Calculated properties

HgMg₄Te₅ in R3̄m, #166 by DFT (r2SCAN) => volume 27 Å³/atom
In₂CS in I4̄2d, #122 by DFT-PBEsol => bulk modulus 86 GPa
Rh2Al3 in P-3m1 by RPA@r2SCAN => energy of formation -0.8 eV/atom
6H-silicon carbide in P6₃mc, #186, sheared by +2.25% between the [11̄00] and [112̄0] axes by hybrid DFT (HSE06) => calculated band gap 2.7 eV; vs measured: unstrained SiC (6H, P63mc): band gap = 2.9 eV (300 K, indirect)